Calculated properties

Crystal & Symmetry & experiment & Functional & Result \\
\hline
KVW2O9 & Cmm2 & - & DFT-HSE06 & calculated band gap 3.39 eV \\
cristobalite-like GeSe2 & I-42d & GeSe2 (P21/c): band gap = 2.5 eV (crystalline) & DFT-HSE06 & calculated min. direct gap 2.74 eV \\
YbTh & Pm-3m & - & r2SCAN+rVV10 & magnetization M 0.00 Bohr magnetons per atom \\
Ba4Ti5P2O9 & P4/mmm & - & DFT-r2SCAN & E_f -2.85 eV per atom \\